Calculated properties

Calculations on rhombohedral iron trifluoride [R-3c, rhombohedral] with DFT (r2SCAN) yield a magnetic moment per atom of 0.00 μ_B/atom.